DFT results

PBEsol on r²SCAN geometries predicts that the recoil ejection of HfCl from the surface of amorphous HfO<sub>2</sub> initially with 6.7 OH per nm², after 3.3 per nm² of the OH were replaced with Cl (outward normal kick, whole HfCl moiety with shared ligands, anchored by 5 Hf-O, 1 Hf-Cl and 1 Cl-Hf bonds, Hf 3.39 Å below the highest atom, 1.19 nm² cell, 0 K) (remark: not checked against measurements; a learned potential made the glass) has an unrelaxed binding energy of HfCl (cost of removal as a neutral unit, all atoms fixed) of 20.80 eV.

r2SCAN predicts that a Zn atom (bonded to 4 O; 2.95 Å from the defect) at an O vacancy holding two H (charge 0; as two H on metals; the missing O was bonded to 3 In and 1 Zn; nearest metals In at 1.7 Å, Zn at 2.3 Å, In at 2.4 Å, In at 2.7 Å and In at 3.6 Å) in non-crystalline In-Zn oxide of metal composition In:Zn = 1:3 (remark: such values missed their lab check; a learned potential made the glass; the sign means little, as η is near 1) has a ⁶⁷Zn C_Q of -21.2 MHz and a η<sub>Q</sub> of 1.

LAK with a full core hole on r²SCAN geometries gives an O atom (neighbours Ga at 1.84 Å (which has 4 O), Ga at 1.95 Å (5 O), Ga at 2.06 Å (5 O); 3.13 Å from the defect) at an O vacancy (charge 0; the missing O was bonded to 1 In, 1 Ga and 1 Zn; nearest metals Ga at 1.5 Å, In at 1.6 Å, Zn at 2.2 Å, Ga at 3.3 Å and Ga at 3.6 Å) in amorphous In-Ga-Zn oxide (In:Ga:Zn = 1:4:1) (remark: such values missed their lab check; a learned potential made the glass) a chemical shift of the O K absorption edge onset vs. the same atom with the defect absent of 0.10 eV and an O K-edge absorption centroid shift relative to the same atom without the defect of 0.14 eV.

rev-vdW-DF2 predicts that the reaction Ir(MeCp)(cod)* → Ir(MeCp)* + cod* on Ir(211) precovered with 7.7 NH per nm² (1.82 nm² cell, cod: 1,5-cyclooctadiene) (remark: this method missed its lab check on clean surfaces' barriers; DFT didn't follow the whole path) has a forward barrier E<sub>a</sub>,fwd, referenced to the adsorbed reactant of 1.60 eV and an apparent activation energy relative to the gas-phase reactant of 0.59 eV.

r²SCAN+rVV10 gives a free-standing (110) film of 8 cation layers cut from monoclinic (P21/c) Hf0.5Zr0.5O2 (Hf and Zr in alternate planes, with 1 × (O added as a peroxide) on each face per 38 Å² cell) (remark: not checked against measurements) a mean metal–ligand bond distance ⟨d⟩ in metal layer 7 numbered from the termination with the higher vacuum level of 2.146 Å and a mean metal–ligand bond distance ⟨d⟩ in metal layer 8 numbered from the termination with the higher vacuum level of 2.097 Å.

rev-vdW-DF2//r²SCAN+rVV10 predicts that the reaction H(g) + H* → H2(g) (abstraction by a radical) at a surface N adatom on H-covered AlN(0001) with a 2×2 N-adatom reconstruction (cell cross-section 1.00 nm² parallel to the surface) (remark: not checked against measurements) has an E<sub>ads</sub> before reaction (negative = bound) of -0.05 eV, a net reaction energy including product desorption, from separated reactants to separated products of 0.32 eV, an energy of reaction from isolated reactants to adsorbed products, before any product desorbs of 0.27 eV and a ΔE<sub>des</sub> of the gaseous product of 0.06 eV.

LDA on r²SCAN+rVV10 geometries predicts that a wurtzite AlN(0001) capacitor with short-circuited Pt(111) electrodes (8 cation planes thick, fcc Pt strained to fit the film, abrupt single-domain model, with 1 N removed and 1 O added for each outermost cation at its top interface) (remark: not checked against measurements; an electrode reconstructed) has a ΔΦ<sub>Bn</sub> (mean of top and bottom interfaces, up minus down polarization) of -0.95 eV and an energy difference between the two polarisation directions (upward minus downward) of 0.94 J m⁻².

r²SCAN+rVV10 gives the reaction Si-O + H2S → Si-SH + H-O of one molecule with one Si-O bond in amorphous silicon oxycarbide with 9% C and no H (modelled as Si42C10O64) (at one 1.67 Å bond picked as typical, with the attacked Si bonded to 3 O and 1 C, and the leaving O to 2 Si at an angle of 131° to the bond) (remark: this method missed its lab check on reaction energies; the glass is a bond-switching model) an E(product) − E(empty glass) − E(free molecule) of 1.26 eV.

optB88-vdW//rev-vdW-DF2 predicts that dissociation of adsorbed CH<sub>2</sub>CHCH into CHCHCH* and H* on Al-terminated NiAl(100) (remark: not checked against measurements) has a surface reaction energy ΔE, each adsorbate in its own cell of -0.67 eV.

RPBE gives an ordered alloy with silver at a site fraction x = 1/16 on the ruthenium sublattice of Ru [P6<sub>3</sub>/mmc] (P-6m2 Ru<sub>15</sub>Ag cell, zero net charge, [0001] tensile loading, transverse and shear stresses relaxed) (remark: not checked against measurements; earlier instabilities weren't tested; the pure host has one before its peak) a theoretical tensile strength, taken at the first true-stress peak of 28.3 GPa, a critical engineering strain ε<sub>c</sub> at peak tensile stress of 15 % and a solute-induced relative change in the host's ideal strength in tension of -28.9 %.

r2SCAN predicts that an O atom (bonded to 4 In; 3.17 Å from the defect) at an O vacancy with one H 2.3 Å away (charge -1; as H on metal; the missing O was bonded to 1 In and 2 Zn; the metals nearest to the vacant site are Zn at 1.5 Å, Zn at 1.6 Å, In at 1.8 Å, In at 3.0 Å and In at 3.7 Å) in non-crystalline In-Zn oxide of metal composition In:Zn = 5:1 (remark: not checked against measurements; a learned potential made the glass; it may ionize in a larger cell; metals trap two of the electrons, and in HSE06 such forms are almost never as stable as charge +1; without the cell's charged background, about 0.2 eV higher per unit of positive charge; with the core hole its sign may differ) has an initial-state O 1s core-level binding energy shift relative to the O average in the defect-free film of 0.06 eV and a defect-induced initial-state shift in the O 1s binding energy of the same atom of -0.23 eV.

HSE06 ΔSCF gives an O atom (bonded to 1 H at 1.01 Å, 1 Al at 1.82 Å and 1 Zr at 2.41 Å; bonded to the added H; 1.0 Å into the amorphous Al2O3 from the interface) at interstitial H (charge +1; 1.8 Å into the amorphous Al2O3 from the interface) in a stack of a-ZrO<sub>2</sub>-coated a-Al<sub>2</sub>O<sub>3</sub> (remark: atoms' shifts narrowly missed their lab check; one small model of the interface) a defect-induced shift in the O 1s binding energy of the same atom of 1.60 eV.

PBEsol ΔSCF on r²SCAN+rVV10 geometries gives an O atom (bonded to O, and to 2 Ga of the surface) of intact adsorbed O3 on clean GaAs(110) surface (adsorbate coverage of 0.74 per nm²) (remark: not checked against measurements; at best metastable, as a reacted form is lower; a bond of the surface opens; less sure, as electrons probably drifted into a level that the hole pulls down) a ΔBE(O 1s) vs. O bonded to O in O<sub>3</sub>(g) of -5.13 eV.

PBEsol ΔSCF on HSE06 geometries gives an O atom (bonded to 2 Si at 1.63 Å with an angle of 167°; 4.5 Å from the defect's centre; 0.1 Å into the Si from the Si/SiO2 interface at the channel's lower face) at an O vacancy (charge 0; 1.7 Å into the amorphous SiO2 from the SiO2/Hf0.5Zr0.5O2 interface nearest the channel's lower face) in a stack of Hf<sub>0.5</sub>Zr<sub>0.5</sub>O<sub>2</sub>/SiO<sub>2</sub>/(001) Si heterostructure (remark: atoms' shifts narrowly missed their lab check; one small model of the interface; includes this model's interface dipole) an O 1s core-level shift relative to the mean binding energy inside the defect-free amorphous SiO<sub>2</sub> on the channel's upper face of -0.98 eV, an initial-state ΔE<sub>B</sub> of O 1s relative to the mean line in amorphous SiO<sub>2</sub> on the channel's upper surface without the defect of 0.04 eV and a final-state effect on the O 1s core-level shift relative to the mean O 1s line of pristine amorphous SiO<sub>2</sub> on the channel's upper face of -1.02 eV.

r²SCAN with semicore states gives an In atom (bonded to 6 O at 2.07 to 2.42 Å) in non-crystalline In-Ga oxide of metal composition In:Ga = 2:1 (pristine, quenched model 5) (remark: such values missed their lab check, which had only other elements; a learned potential made the glass) a quadrupole coupling constant C_Q of ¹¹⁵In of 193 MHz.

LC-ωPBE-D3(BJ)/SMD//B3LYP-D4 gives Si(OH)<sub>3</sub>-GeH<sub>3</sub> Si-Ge bond oxidation by peracetic acid (PAA) with HF in water, cluster model of SiGe (multi-step oxidation pathway, 3 extra explicit waters, 1 mol L⁻¹ pre-associated etchant) (remark: this method missed its lab check; ωB97M-V's barriers for Ge and SiGe are far above those from measured etch rates) an overall free-energy barrier ΔG‡ (25 °C, largest climb from the reactants or any earlier minimum) of 100.8 kJ/mol and a log10 of the pseudo-first-order Eyring rate constant per bond in s⁻¹ at 25 °C and 1 mol/L preassociated etchant of -4.9.

PBEsol gives the clean TiN(100) surface with an adsorbed Mg_5 cluster (not reacted with the substrate) (remark: the same calculation in r2SCAN+rVV10 missed its lab check; a larger cell may hold a lower, longer shape; the flat form may be barely stable, or a saddle) a relative energy of the upright or heaped isomer with respect to the flat-lying isomer of 0.35 eV.

PBEsol on r²SCAN geometries predicts that Ni on the vanadium site in hexagonal vanadium nitride VN [P-6m2] (remark: not checked against measurements) has a solution energy of Ni relative to bulk Ni and bulk V of 3.94 eV.

RPBE gives NbAl3 [I4/mmm] (D022 structure, in shear on (001) along [010], other stresses relaxed) a true shear stress at a shear strain of 21% of 15.9 GPa.

harmonic transition-state theory on rev-vdW-DF2 predicts that the reaction AlH(dmap)* → Al(dmap)* + H* on Al/Cu-terminated θ-CuAl2(101) (dmap: 1-dimethylamino-2-propoxide) (remark: this method missed its lab check on barriers) has a log10(k<sub>f</sub>/s⁻¹) at 200 °C of 9.0, a log10(k<sub>f</sub>/s⁻¹) at 300 °C of 9.6, a log10(k<sub>f</sub>/s⁻¹) at 400 °C of 10.1 and a log10 of the reverse reaction rate per site in s⁻¹ at unit coverages and 300 °C of 8.7.

ωB97M-V/C-PCM//B3LYP-D4 predicts that Ti–O bond cleavage in Ti(OH)<sub>3</sub>-OTi(OH)<sub>3</sub> (a cluster model of TiO<sub>2</sub>) by HF<sub>2</sub>⁻ in aqueous solution (2 extra explicit H2O, [etchant] = 1 M, incoming ligand coordinates to the metal first) (remark: this method missed its lab check; the change with temperature is unreliable; the metal has fewer neighbors than in many solids, so may react far more easily than its film; the metal may hold too few waters; ωB97M-V's barriers on metals are below measured ones; forms with a further bridge, which can be much lower, were left out) has a decadic logarithm of the Eyring–Polanyi rate per bond in s⁻¹ at 80 °C with etchant at 1 mol dm⁻³ of 6.1.

PBE0-D3(BJ)/SMD//B3LYP-D4 gives rupture of the Si–O linkage of Si(CH<sub>2</sub>Cl)(CH<sub>3</sub>)<sub>2</sub>–OSiH<sub>3</sub> by aqueous F⁻, as a cluster model of a silylated oxide or low-k film (associative attack at 1 molar etchant, with 3 more water molecules included explicitly) (remark: this method missed its lab check; the change with temperature is unreliable) a decadic logarithm of the Eyring–Polanyi rate per bond in s⁻¹ at 80 °C with etchant at 1 mol dm⁻³ of -2.0.

r²SCAN with half a core hole predicts that an O atom (neighbours In at 2.11 Å (which has 5 O), In at 2.11 Å (5 O), In at 2.12 Å (5 O); 2.59 Å from the defect) at an O vacancy (charge +2; the missing O was bonded to 4 In; nearest metals In at 2.3 Å, In at 2.5 Å, In at 2.6 Å, Zn at 3.2 Å and In at 3.4 Å) in amorphous multicomponent oxide with In, Ga and Zn cations in a mole ratio of 4:2:3 (smeared by 1 eV, energy axis anchored to the peak position measured for ZnO) (remark: not checked against measurements; a learned potential made the glass) has an O K-edge XANES peak height (absolute cross section, peak 1 of 3) of 1.05 Mb, an O K-edge XAS intensity at the top of peak 2 of 3 (as a cross section) of 0.87 Mb and an O K-edge XANES intensity at the top of peak 3 of 3 (as a cross section) of 0.91 Mb.

ωB97M-V//ωB97X-D3(BJ) predicts that the gas-phase abstraction MoCl5 + GeH3 → MoCl4 + GeH3Cl (remark: this method missed its lab check on transition metals' reaction enthalpies) has an enthalpy change of the reaction at 298 K of -249.2 kJ/mol, a Δ<sub>r</sub>G(100 °C, 1 bar) of -248.3 kJ/mol, a Δ<sub>r</sub>G(200 °C, 1 bar) of -247.6 kJ/mol, a Δ<sub>r</sub>G(300 °C, 1 bar) of -246.8 kJ/mol and a Δ<sub>r</sub>G(400 °C, 1 bar) of -245.9 kJ/mol.

ωB97M-V with measured sublimation enthalpies predicts that the reaction Ni(acac)2(g) + 23 O3(g) → Ni(s) + 10 CO2(g) + 23 O2(g) + 7 H2O(g) (acac: acetylacetonate) (remark: this method missed its lab check) has a ΔH<sub>rxn</sub>(298 K) of -93.15 eV.

r²SCAN+rVV10 predicts that Ru(EtCp)2 adsorbed on bare NiSi(010), in the setting Pnma, whose b is the shortest axis (adsorbed without dissociation, 0.44/nm²) (remark: partly dissociated, with a bond stretched by over 18%; the thin slab distorts; the surface is metastable, as it has a lower form) has an E<sub>def</sub>,surf of 0.28 eV, a ΔE<sub>def</sub> of the adsorbate of 5.68 eV, an interaction energy of adsorbate and substrate frozen in their adsorbed geometries of -8.63 eV and a nonlocal correlation contribution to the adsorption energy (dispersion) of -1.03 eV.

r²SCAN+rVV10//rev-vdW-DF2 gives the reaction Al(N(CH3)2)2(dmap)* → Al(N(CH3)2)(dmap)* + N(CH3)2* on Al/Cu-terminated η2-CuAl(001) (axes b < c < a) (dmap: 1-dimethylamino-2-propoxide) (remark: this method puts whole depositions too far uphill) a surface reaction energy ΔE, each adsorbate in its own cell of 0.41 eV.

B3LYP-D4/C-PCM gives the first intermediate in the aqueous cleavage of the Si-O bond of Si(OH)3-OSi(CH3)3 (a cluster model of a silylated oxide or low-k film) by water (helped by H3PO4) (3 further explicit waters, etchant at 1 mol/L, associative path; at this point: adduct) a length of the Si–O bond to the leaving group of 1.662 Å.

DD-PBE0 on HSE06 geometries gives Al on the Si site adjacent to B on the Si site in β-Si<sub>3</sub>N<sub>4</sub> (charge -1, spin 1/2, about Cs symmetry, nucleus: Si with 4 N at 1.71 to 1.78 Å, 1.78 Å from the atom with the most spin) (remark: the isotropic part lacks core polarization) an isotropic part of the ²⁹Si hyperfine tensor of 29.9 MHz and an anisotropic part b of the silicon-29 hyperfine interaction (where A∥ = a + 2b) of -0.48 MHz.

PBEsol on HSE06 geometries predicts that Ca on the Ga site adjacent to P on the N site in wurtzite GaN [P6<sub>3</sub>mc] (charge 0, spin 1/2, about C3v symmetry, nucleus: N with 3 Ga at 1.88 to 1.91 Å and 1 Ca at 2.18 Å, 3.56 Å from the atom with the most spin, mean of 3 alike) has an isotropic part of the nitrogen-14 hyperfine tensor of 0.80 MHz, a nitrogen-14 anisotropic hyperfine parameter (A∥ − a)/2 of 1.46 MHz, a ¹⁴N nuclear quadrupole coupling constant of -2.80 MHz and a net unpaired spin inside the atomic Voronoi polyhedron of 0.028 electrons.

r²SCAN+rVV10 gives one Xe atom in H-containing amorphous SiBCN (8 at.% H, simulated as Si<sub>28</sub>B<sub>24</sub>N<sub>54</sub>C<sub>8</sub>H<sub>10</sub>) (guest in the most stable position of one cell, its centre 2.94 Å from the nearest atom of the empty glass, nearest guest–host pair Xe–H at 2.95 Å) (remark: not checked against measurements; the glass is a bond-switching model) a ΔE<sub>sol</sub> (free gas → dissolved state, negative if exothermic) of -0.53 eV and a ZPE correction to the solution energy of 0.00 eV.

r²SCAN-D4//ωB97X-D3(BJ) predicts that the gas-phase dissociation Ru(vtms)(CO)4 → Ru(CO)4 + SiMe3(vinyl) (vtms: vinyltrimethylsilane) (remark: not checked against measurements) has a BDE(0 K) of 1.29 eV.